Simulation summary

crystal	case	functional	remark	result
clean TiN(100) surface	reaction Ru(tmm)(CO)3 → Ru(tmm)(CO)2* + CO* (Ru(tmm)(CO)3 = tricarbonyl(trimethylenemethane)ruthenium) at a full inhibitor layer of pentanenitrile (bound by BuCN → C5H8N* + ½ H2; 2.8 per nm²), surface cell area 1.78 nm²	optB88-vdW//r²SCAN+rVV10	not checked against measurements; from a constrained structure, not a true saddle	transition-state energy (relative to the separated reactants) 0.42 eV; shift of the transition-state energy by the inhibitor (inhibited less uninhibited surface, each at its best site) 0.99 eV
SiOCH model surface of methylated a-SiO2 (2.8 Si-CH3/nm², 1.4 OH/nm²)	reaction O-H* + Ir(MeCp)(chd) → O-Ir(MeCp)(chd·H)* (Ir(MeCp)(chd) = (1,3-cyclohexadiene)(methylcyclopentadienyl)iridium) at a full inhibitor layer of (dimethylamino)trimethylsilane (bound by SiMe3(NMe2) + H* → SiC3H9* + C2H7N; 0.7 per nm²), surface cell area 1.45 nm²	rev-vdW-DF2//r²SCAN+rVV10	not checked against measurements; one patch of a glass that a learned potential made; the slab may have a lower form	transition-state energy (relative to the separated reactants) 1.34 eV; activation barrier (from the adsorbed state) 1.96 eV; shift of the transition-state energy by the inhibitor (inhibited less uninhibited surface, each at its best site) 0.71 eV; reaction energy (from the separated reactants to the adsorbed products) 0.11 eV
a-HfO2 slab with 6.7 surface OH per nm²	reaction O-H* + Hf(NMe2)4 → O-Hf(NMe2)3* + HNMe2 (Hf(NMe2)4 = tetrakis(dimethylamido)hafnium) at a full inhibitor layer of dichlorodimethylsilane (bound by SiMe2Cl2 + H* → SiC2H6Cl* + HCl; 3.3 per nm²), surface cell area 1.19 nm²	HSE06-D3(BJ)//r²SCAN+rVV10	not checked against measurements; one patch of a glass that a learned potential made	transition-state energy (relative to the separated reactants) 1.79 eV; activation barrier (from the adsorbed state) 2.58 eV; shift of the transition-state energy by the inhibitor (inhibited less uninhibited surface, each at its best site) 3.85 eV
clean W(110)	reaction MoO2Cl2 → MoOCl2* + O* at a full inhibitor layer of butanethiol (bound by BuSH → C4H9S* + ½ H2; 6.1 per nm²), surface cell area 1.48 nm²	optB88-vdW//r²SCAN+rVV10	not checked against measurements; the inhibitors move aside, over an unknown barrier; the top may be a constrained point on the way into the layer	transition-state energy (relative to the separated reactants) 2.10 eV; shift of the transition-state energy by the inhibitor (inhibited less uninhibited surface, each at its best site) 6.39 eV
clean Ru(0001)	reaction Ru(EtCp)2 → C14H17Ru* + H* (by C-H scission; Ru(EtCp)2 = bis(ethylcyclopentadienyl)ruthenium) at a full inhibitor layer of benzenethiol (bound by PhSH → C6H5S* + ½ H2; 1.9 per nm²), surface cell area 1.57 nm²	r²SCAN+rVV10	not checked against measurements; the inhibitors move aside, over an unknown barrier	transition-state energy (relative to the separated reactants) 0.41 eV; activation barrier (from the adsorbed state) 1.21 eV; shift of the transition-state energy by the inhibitor (inhibited less uninhibited surface, each at its best site) 2.70 eV; reaction energy (from the separated reactants to the adsorbed products) 0.16 eV